We ran r²SCAN on N2 Pu1 U1 (space group R-3m) and found that its net spin moment is 0.91 μB/atom. When Ag1 Cl4 Cs1 Cu1 (space group P2_1/m) is calculated with r²SCAN+U+rVV10, the net spin moment is 0.00 μB/atom. We ran r²SCAN+U on Li2 O8 Sb1 V3 (space group R-3m) and found that its net spin moment is 0.00 μB/atom. We ran r²SCAN on Ca6 Ga2 Mg1 (space group Immm) and found that its net spin moment is 0.11 μB/atom.